Calculated properties

Task: estimate the PET-MAD-S 1.6+D3(BJ) (machine-learned potential) result for Ti2Sn3S10 [C2/m] (+1.5% uniaxial strain along [010]).
Answer: volume 21.7 Å³ per atom